First-principles data

compound & symmetry & theory & remark & formation enthalpy [eV per atom] \\
\hline
MgY3Pd2CuAl2 & Amm2 & PET-MAD-S 1.6 (machine-learned potential) & - & -0.71 \\
tetragonal Rh8Cu & I4/mmm, no. 139 & mBEEF & doubtful: it includes the strain energy of another functional's geometry & 0.06 \\